Calculated properties

With AM05, we obtain for NbSeSH [R3m] (uniaxial [11-20] strain of -1.5%) a theoretical band gap of 1.47 eV.
With DD-RSH-CAM, we obtain for krypton (Kr) [Fm-3m] a theoretical band gap of 12.54 eV. When Kr (solid, Fm-3m) is measured, the band gap is 11.61 eV.